Calculated properties

With HSE06+D3(BJ), we obtain for elpasolite cesium sodium lanthanum chloride (Fm-3m) a theoretical maximum bandgap in the neighbourhood of the Fermi energy of 6.904 eV and a theoretical E_gap (HOMO-LUMO) of 6.904 eV. With DFT-PBEsol, we obtain for an Y substitutional on La (YLa) (next to 10 Mg and 3 Pd) in Mg4La2PtPd (Amm2) (on 1 of 6 sublattice sites) an electronic DOS in a window of about ±0.4 eV centered on the Fermi energy of 0.572 states/eV per atom. Calculations on SrIrIn2Ga2 (Pmma) with DFT-PBEsol yield a frequency of the lowest Γ-point optical mode (negative values denote imaginary frequencies) of 65.65 cm-1. Calculations on a neutral Rb interstitial (Rb_i) in RbCaCl3 (rubidium calcium chloride) (R3c) (cell size N_atoms = 30) with TASK yield a theoretical maximum bandgap in the neighbourhood of the Fermi energy of 7.545 eV and a theoretical E_gap (HOMO-LUMO) of 0.000 eV. With HSE06+D3(BJ), we obtain for neutral antisite Te on the Se sublattice (TeSe) (next to 3 Hf) in HfZrSe2Te2 (P-3m1) (cell size N_atoms = 48) an electronic DOS in a window of about ±0.4 eV centered on the Fermi energy of 0.093 states/eV per atom. With DFT-r2SCAN, we obtain for Ba3Mg4Zn4 (I-42m) an electronic DOS in a window of about ±0.4 eV centered on the Fermi energy of 0.785 states/eV per atom. Calculations on the (11-20) surface of LiSrP (P63/mmc) (4.3 Å film) with DFT-HSE06 yield a theoretical band gap E_g of 1.03 eV. Calculations on a (311)-oriented surface of damiaoite (PtIn2) (thickness t = 5.8 Å) with DFT-HSE06 yield an electronic DOS in a window of about ±0.2 eV centered on the Fermi energy of 0.534 states/eV per atom.